At the PET-MAD-S 1.6+D3(BJ) (machine-learned potential) level, InSbSeTe2 [R3m] (remark: without LO-TO splitting) shows a highest Γ-point phonon frequency of 188 cm-1.
At the PET-OMAD-S (machine-learned potential) level, Zr$_{2}$Hf$_{2}$CN$_{3}$ [Imm2] (remark: without LO-TO splitting) shows a highest Γ-point phonon frequency of 602 cm-1.
At the PET-OMat-S (machine-learned potential) level, Al$_{2}$In$_{2}$P$_{3}$Sb [Amm2] (remark: without LO-TO splitting) shows a highest Γ-point phonon frequency of 385 cm-1.
At the MACE-MPA-0 (machine-learned potential) level, TaPO [P21/c] (remark: without LO-TO splitting) shows a highest Γ-point phonon frequency of 420 cm-1.
At the DFT-LDA level, an isolated sheet of Ge$_{2}$P$_{2}$Te (-2.4% biaxial strain in its plane) (remark: without LO-TO splitting) shows a highest Γ-point phonon frequency of 389 cm-1.
At the r2SCAN meta-GGA level, Li$_{6}$O$_{2}$ClBr [P4/mmm] (remark: without LO-TO splitting) shows a highest Γ-point phonon frequency of 571 cm-1.
According to optB86b-vdW, cubic titanium monocarbide (remark: without LO-TO splitting) has a highest Γ-point phonon frequency of 526 cm-1.
At the MACE-MPA-0 (machine-learned potential) level, Hg$_{5}$Mg$_{3}$O$_{8}$ [Pm] (remark: without LO-TO splitting) shows a highest Γ-point phonon frequency of 530 cm-1.